Calculated properties

compound  case  functional  remark  ⟨d⟩ of the stretching bonds [Å]
bare low-quartz SiO2(0001) closed by Si-O-Si bridges  band of the C-H stretch of CH3 bonded to N (one mode per cell) at the reacting site after the step SiMe3(NMe2) → SiMe3* + NMe2*, 1.4 nm² surface cell  DFT (PBEsol)  the product may have lower forms  1.097